Calculated properties

Task: estimate the HSE06 hybrid DFT result for InAl₃Ga₃P₄Sb₃ [Cm, monoclinic] (+1.5% (001) biaxial strain).
Answer: lowest optical-branch frequency at the BZ center (negative for an imaginary mode) 45.27 1/cm

Task: estimate the DFT (PBEsol) result for ordered Sn₀.₂₅Si₀.₂₅Ge₀.₅ [C2/m, monoclinic].
Answer: lowest optical-branch frequency at the BZ center (negative for an imaginary mode) 45.56 1/cm